Within r2SCAN meta-GGA, Ga on Zn's site next to Li on Zn's site in InGaZnO4 (P2/m) (Ga and Zn ordered in rows, charge 0, atom: Li with 5 O at 1.93 to 2.46 Å, part of the defect) is found to have a net Bader charge on Li in the ground state of 0.86 e.
one Li atom on a free-standing 1H-MoSe₂ sheet with an O impurity on one Se site of the upper surface (deposited from above, final relaxed position) was studied in r²SCAN+rVV10, where its Bader charge of Li equals 0.92 e, its shortest Li-O distance equals 1.83 Å, its shortest Li-Se distance equals 2.68 Å and its shortest Li-Mo distance equals 2.83 Å.
Within r2SCAN meta-GGA, amorphous Ti₄₂C₁₇N₄₁ with one Ti atom replaced by Li (site average) (remark: a learned potential made the glass) is found to have a Bader charge of Li of 0.87 e, a Bader volume of Li of 2.8 Å³, a local magnetic moment of Li of 0.0 Bohr magnetons and a minimum interatomic distance to Li of 1.97 Å.
Within r2SCAN meta-GGA, an extra Li atom in hydrogenated amorphous silicon carbonitride (SiCN:H) with 21% H (charge +1, mean over cells) (remark: the glass is a bond-switching model; the guest binds to a flaw of the glass in some cells) is found to have a Bader charge on the lithium (Li) atom before migration of 0.89 e, a N↑ − N↓ in the initial state of migration of 0 Bohr magnetons, a dNN(Li) in the initial state of migration of 1.94 Å and an elastic strain energy of the glass network at the start of migration of -0.04 eV.
one Li atom on a free-standing 1H-MoS₂ sheet with an O impurity on one S site of the upper surface (deposited from above, final relaxed position) was studied in r²SCAN+rVV10, where its Bader charge of Li equals 0.92 e, its shortest Li-O distance equals 1.85 Å and its shortest Li-Mo distance equals 2.81 Å.
Vacancy-mediated Li diffusion in molybdenum (Im3̄m, cubic) (on the Mo sublattice, in a pair with one Mo vacancy) was studied in r2SCAN meta-GGA, where its QTAIM charge of Li in the ground-state configuration equals 0.83 e, its Li magnetic moment in the lowest-energy configuration equals 0.0 Bohr magnetons, its relaxation volume in the lowest-energy state equals -8.0 Å³ and its closest Li-Mo contact in the lowest-energy structure equals 2.73 Å.
an extra lithium atom in sp² amorphous BN (charge state +1, averaged over cells) was studied in r2SCAN meta-GGA (remark: the glass is a bond-switching model), where its Bader charge on the lithium (Li) atom before migration equals 0.91 e, its N↑ − N↓ in the initial state of migration equals 0 Bohr magnetons, its dNN(Li) in the initial state of migration equals 2.00 Å and its elastic strain energy of the glass network at the start of migration equals -0.62 eV.
Within r2SCAN meta-GGA, Li on Zn's site next to a vacancy of O in wurtzite ZnO (P63mc) (charge +1, atom: Li with 3 O at 1.87 to 1.88 Å, part of the defect) is found to have a net Bader charge on Li in the ground state of 0.85 e.
A Li-for-Ti substitution in titanium tantalum nitride (TiTaN₂) (I4₁/amd, tetragonal) (alloy with ordered site occupancies) was studied in r2SCAN meta-GGA, where its Bader charge on Li equals 0.89 e, its magnetic moment on the Li atom equals 0.0 Bohr magnetons, its relaxation volume equals -1.4 Å³ and its minimum Li-N distance equals 2.07 Å.
Within r2SCAN meta-GGA, an Li atom dissolved interstitially in amorphous SrTiO₃ (charge state +1, averaged over cells) (remark: a learned potential made the glass) is found to have a Bader charge of Li at the migration saddle point of 0.89 e, a M_tot (migration transition state) of 0 Bohr magnetons, a NN distance of Li (migration transition state, TS) of 1.83 Å and an E_strain of the glass (transition state of migration) of 1.39 eV.
an Li atom dissolved interstitially in amorphous CaMgSi₂O₆ (charge state +1, averaged over cells) was studied in r2SCAN meta-GGA (remark: a learned potential made the glass), where its Bader charge of Li at the migration saddle point equals 0.90 e, its M_tot (migration transition state) equals 0 Bohr magnetons, its NN distance of Li (migration transition state, TS) equals 1.84 Å and its E_strain of the glass (transition state of migration) equals 1.07 eV.
interstitial Li in densified vitreous SiO₂ (charge state 0, averaged over cells) was studied in r2SCAN meta-GGA (remark: the glass is a bond-switching model; charge or spin leaves the guest in some cells), where its Bader charge of Li at the migration saddle point equals 0.93 e, its M_tot (migration transition state) equals 1 Bohr magnetons, its NN distance of Li (migration transition state, TS) equals 1.94 Å and its E_strain of the glass (transition state of migration) equals 3.54 eV.